Simulation summary

| Compound | Symmetry | Functional | Result |
|---|---|---|---|
| Ba2Se5Te2 | Imma | r2SCAN+rVV10 | Vzz at the Ba nucleus -5.37 ×10²¹ V/m²; asymmetry parameter η of the Ba EFG tensor 0.51; magnitude of the Ba quadrupole coupling constant 30.6 MHz; Ba NQR frequency ν_NQR (highest line) 16.0 MHz |
| AsBr6CdCs | P312 | r2SCAN+rVV10 | Vzz at the As nucleus 0.032 ×10²¹ V/m²; asymmetry parameter η of the As EFG tensor 0.00; magnitude of the As quadrupole coupling constant 0.239 MHz; As NQR frequency ν_NQR (highest line) 0.120 MHz; Vzz at the Br nucleus 24.7 ×10²¹ V/m²; asymmetry parameter η of the Br EFG tensor 0.94 |
| Ga10NiPr3 | Pmmm | DFT (r2SCAN) | Vzz at the Ni nucleus -2.16 ×10²¹ V/m²; asymmetry parameter η of the Ni EFG tensor 0.33; magnitude of the Ni quadrupole coupling constant 8.46 MHz; Ni NQR frequency ν_NQR (highest line) 4.31 MHz |
| pyrochlore Cd2Nb2O7 | - | DFT (r2SCAN) | Vzz at the Cd nucleus -16.5 ×10²¹ V/m²; asymmetry parameter η of the Cd EFG tensor 0.00; Vzz at the Nb nucleus 3.42 ×10²¹ V/m²; asymmetry parameter η of the Nb EFG tensor 0.00; magnitude of the Nb quadrupole coupling constant 26.5 MHz; Nb NQR frequency ν_NQR (highest line) 4.41 MHz |
| Ba2ScAs2 | Ibam | r2SCAN+rVV10 | Vzz at the Ba nucleus -6.44 ×10²¹ V/m²; asymmetry parameter η of the Ba EFG tensor 0.25; magnitude of the Ba quadrupole coupling constant 36.7 MHz; Ba NQR frequency ν_NQR (highest line) 18.5 MHz; Vzz at the Sc nucleus -3.40 ×10²¹ V/m²; asymmetry parameter η of the Sc EFG tensor 0.34 |
| MoSi2-type PdZr2 | - | DFT (r2SCAN) | Vzz at the Zr nucleus 3.58 ×10²¹ V/m²; asymmetry parameter η of the Zr EFG tensor 0.00; magnitude of the Zr quadrupole coupling constant 15.2 MHz; Zr NQR frequency ν_NQR (highest line) 4.56 MHz |
| AgF6NaPb | P42nm | DFT (r2SCAN) | Vzz at the Pb nucleus 7.55 ×10²¹ V/m²; asymmetry parameter η of the Pb EFG tensor 0.70 |
| BaGa4Pd2Rh | R-3m | DFT (r2SCAN) | Vzz at the Ba nucleus -1.38 ×10²¹ V/m²; asymmetry parameter η of the Ba EFG tensor 0.00; magnitude of the Ba quadrupole coupling constant 7.86 MHz; Ba NQR frequency ν_NQR (highest line) 3.93 MHz; Vzz at the Pd nucleus -1.00 ×10²¹ V/m²; asymmetry parameter η of the Pd EFG tensor 0.00 |
| CaRhSb | Pnma | DFT (r2SCAN) | Vzz at the Ca nucleus 0.41 ×10²¹ V/m²; asymmetry parameter η of the Ca EFG tensor 0.26; magnitude of the Ca quadrupole coupling constant 0.403 MHz; Ca NQR frequency ν_NQR (highest line) 0.086 MHz; Vzz at the Rh nucleus 6.53 ×10²¹ V/m²; asymmetry parameter η of the Rh EFG tensor 0.17 |
| NbRhTi2 | P4/mmm | DFT (r2SCAN) | Vzz at the Ti nucleus 0.46 ×10²¹ V/m²; asymmetry parameter η of the Ti EFG tensor 0.00; magnitude of the Ti quadrupole coupling constant 2.75 MHz; Ti NQR frequency ν_NQR (highest line) 0.588 MHz; Vzz at the Nb nucleus 6.58 ×10²¹ V/m²; asymmetry parameter η of the Nb EFG tensor 0.00 |
| NaMg4V3O12 | I-42d | DFT (r2SCAN) | Vzz at the Na nucleus 0.51 ×10²¹ V/m²; asymmetry parameter η of the Na EFG tensor 0.00; magnitude of the Na quadrupole coupling constant 1.29 MHz; Na NQR frequency ν_NQR (highest line) 0.646 MHz |
| K3V5O14 | P31m | DFT (r2SCAN) | Vzz at the K nucleus 1.41 ×10²¹ V/m²; asymmetry parameter η of the K EFG tensor 0.84; magnitude of the K quadrupole coupling constant 2.06 MHz; K NQR frequency ν_NQR (highest line) 1.15 MHz |
| BiSc4SeTe2 | P2/m | DFT (r2SCAN) | Vzz at the Bi nucleus -0.71 ×10²¹ V/m²; asymmetry parameter η of the Bi EFG tensor 0.33; magnitude of the Bi quadrupole coupling constant 7.29 MHz; Bi NQR frequency ν_NQR (highest line) 1.20 MHz; Vzz at the Se nucleus -1.78 ×10²¹ V/m²; asymmetry parameter η of the Se EFG tensor 0.87 |
| CrPt2V | P4/mmm | DFT (r2SCAN) | Vzz at the V nucleus 1.91 ×10²¹ V/m²; asymmetry parameter η of the V EFG tensor 0.00; magnitude of the V quadrupole coupling constant 2.40 MHz; V NQR frequency ν_NQR (highest line) 0.515 MHz; Vzz at the Cr nucleus 0.49 ×10²¹ V/m²; asymmetry parameter η of the Cr EFG tensor 0.00 |
| Zr2NbBi | P4/mmm | DFT (r2SCAN) | Vzz at the Zr nucleus -1.60 ×10²¹ V/m²; asymmetry parameter η of the Zr EFG tensor 0.00; magnitude of the Zr quadrupole coupling constant 6.82 MHz; Zr NQR frequency ν_NQR (highest line) 2.05 MHz; Vzz at the Nb nucleus 12.0 ×10²¹ V/m²; asymmetry parameter η of the Nb EFG tensor 0.00 |
| C28H32NiP2S2 | P-1 | r2SCAN+rVV10 | Vzz at the S nucleus 18.2 ×10²¹ V/m²; asymmetry parameter η of the S EFG tensor 0.75; magnitude of the S quadrupole coupling constant 30.5 MHz; S NQR frequency ν_NQR (highest line) 16.6 MHz |
| Ag2K2O6Te | C2/m | DFT (r2SCAN) | Vzz at the K nucleus -3.79 ×10²¹ V/m²; asymmetry parameter η of the K EFG tensor 0.33; magnitude of the K quadrupole coupling constant 5.53 MHz; K NQR frequency ν_NQR (highest line) 2.81 MHz; Vzz at the Ag nucleus 7.25 ×10²¹ V/m²; asymmetry parameter η of the Ag EFG tensor 0.80 |
| LaYCu10 | Pmmm | DFT (r2SCAN) | Vzz at the La nucleus 10.9 ×10²¹ V/m²; asymmetry parameter η of the La EFG tensor 0.13; magnitude of the La quadrupole coupling constant 54.5 MHz; La NQR frequency ν_NQR (highest line) 11.7 MHz; Vzz at the Y nucleus 5.91 ×10²¹ V/m²; asymmetry parameter η of the Y EFG tensor 0.18 |
| Al2Sb6Sr5 | Pbam | r2SCAN+rVV10 | Vzz at the Al nucleus 1.72 ×10²¹ V/m²; asymmetry parameter η of the Al EFG tensor 0.06; magnitude of the Al quadrupole coupling constant 6.08 MHz; Al NQR frequency ν_NQR (highest line) 1.82 MHz |
| BaSn5 | P6/mmm | DFT (r2SCAN) | Vzz at the Ba nucleus -4.88 ×10²¹ V/m²; asymmetry parameter η of the Ba EFG tensor 0.00; magnitude of the Ba quadrupole coupling constant 27.8 MHz; Ba NQR frequency ν_NQR (highest line) 13.9 MHz |
| LaTiPt2Cu | I-4m2 | DFT (r2SCAN) | Vzz at the La nucleus 7.04 ×10²¹ V/m²; asymmetry parameter η of the La EFG tensor 0.00; magnitude of the La quadrupole coupling constant 35.1 MHz; La NQR frequency ν_NQR (highest line) 7.51 MHz; Vzz at the Ti nucleus -0.01 ×10²¹ V/m²; Vzz at the Cu nucleus -2.58 ×10²¹ V/m² |
| Fe2Zn20Zr | Fd-3m | DFT (r2SCAN) | Vzz at the Zr nucleus 0.00 ×10²¹ V/m²; Vzz at the Fe nucleus -6.66 ×10²¹ V/m²; asymmetry parameter η of the Fe EFG tensor 0.00 |
| BiMg5Rh4 | P4/mmm | DFT (r2SCAN) | Vzz at the Bi nucleus -8.86 ×10²¹ V/m²; asymmetry parameter η of the Bi EFG tensor 0.00; magnitude of the Bi quadrupole coupling constant 90.4 MHz; Bi NQR frequency ν_NQR (highest line) 15.1 MHz |
| AcNiZn | P-6m2 | DFT (r2SCAN) | Vzz at the Zn nucleus 7.46 ×10²¹ V/m²; asymmetry parameter η of the Zn EFG tensor 0.00; magnitude of the Zn quadrupole coupling constant 22.0 MHz; Zn NQR frequency ν_NQR (highest line) 6.60 MHz |
| Sc4P3S | Pm-3m | DFT (r2SCAN) | Vzz at the P nucleus -0.37 ×10²¹ V/m²; asymmetry parameter η of the P EFG tensor 0.00; Vzz at the S nucleus 0.00 ×10²¹ V/m² |
| LuCrOS2 | C2/m | DFT (r2SCAN) | Vzz at the Lu nucleus 21.9 ×10²¹ V/m²; asymmetry parameter η of the Lu EFG tensor 0.00; magnitude of the Lu quadrupole coupling constant 1846 MHz; Lu NQR frequency ν_NQR (highest line) 396 MHz; Vzz at the O nucleus 3.53 ×10²¹ V/m²; asymmetry parameter η of the O EFG tensor 0.10 |
| As2GaKRb2 | Ibam | r2SCAN+rVV10 | Vzz at the Rb nucleus -6.10 ×10²¹ V/m²; asymmetry parameter η of the Rb EFG tensor 0.55; magnitude of the Rb quadrupole coupling constant 19.7 MHz; Rb NQR frequency ν_NQR (highest line) 10.3 MHz; Vzz at the K nucleus -3.58 ×10²¹ V/m²; asymmetry parameter η of the K EFG tensor 0.55 |
| In2SSc2 | R-3m | DFT (r2SCAN) | Vzz at the Sc nucleus -0.21 ×10²¹ V/m²; asymmetry parameter η of the Sc EFG tensor 0.00; magnitude of the Sc quadrupole coupling constant 1.14 MHz; Sc NQR frequency ν_NQR (highest line) 0.244 MHz; Vzz at the In nucleus -23.8 ×10²¹ V/m²; asymmetry parameter η of the In EFG tensor 0.00 |
| Na2PuSe6U2 | C2/m | r2SCAN+rVV10 | Vzz at the Na nucleus -0.052 ×10²¹ V/m²; asymmetry parameter η of the Na EFG tensor 0.72; magnitude of the Na quadrupole coupling constant 0.131 MHz; Na NQR frequency ν_NQR (highest line) 0.071 MHz |
| MgFe6Sn6 | P6/mmm | DFT (r2SCAN) | Vzz at the Mg nucleus -0.38 ×10²¹ V/m²; asymmetry parameter η of the Mg EFG tensor 0.00; magnitude of the Mg quadrupole coupling constant 1.82 MHz; Mg NQR frequency ν_NQR (highest line) 0.547 MHz; Vzz at the Fe nucleus -3.78 ×10²¹ V/m²; asymmetry parameter η of the Fe EFG tensor 0.63 |
| Ga4Ir2Rh | I4/mmm | DFT (r2SCAN) | Vzz at the Rh nucleus 4.82 ×10²¹ V/m²; asymmetry parameter η of the Rh EFG tensor 0.00; Vzz at the Ga nucleus 9.60 ×10²¹ V/m²; asymmetry parameter η of the Ga EFG tensor 0.32; magnitude of the Ga quadrupole coupling constant 39.7 MHz; Ga NQR frequency ν_NQR (highest line) 20.2 MHz |
| Sc3Rh3Ge2As | P-62m | DFT (r2SCAN) | Vzz at the Sc nucleus 0.22 ×10²¹ V/m²; asymmetry parameter η of the Sc EFG tensor 0.36; magnitude of the Sc quadrupole coupling constant 1.19 MHz; Sc NQR frequency ν_NQR (highest line) 0.253 MHz; Vzz at the Rh nucleus 1.59 ×10²¹ V/m²; asymmetry parameter η of the Rh EFG tensor 0.75 |